Task: estimate the r2SCAN meta-GGA result for N substituting for O together with added F near the amorphous SiO2/amorphous InGaZnO4 interface (structural model 2) (in the amorphous InGaZnO4, 3.5 Å away from interface 1) (remark: one site in one model; its depth differs with its charge; not checked against measurements).
Answer: E_b (positive if bound) vs. interstitial F 7.0 Å into amorphous InGaZnO4, E_F at the conduction band minimum of amorphous InGaZnO4 0.23 eV